Formula	System	Method	Si-Br Wiberg bond order (bond to the leaving group)	Intrinsic atomic orbital charge on the central Si [e]	Intrinsic atomic orbital charge on the leaving Br [e]	Si-F Wiberg bond order (new bond)
intermediate in the aqueous cleavage of the Si-Br bond of Si(SiH3)3-Br (a cluster model of silicon after a halogen's etch) by HF2⁻	no further explicit waters, etchant at 1 mol/L, associative path; at this point: adduct	ωB97M-V/SMD//B3LYP-D4	0.27	0.42	-0.68	0.43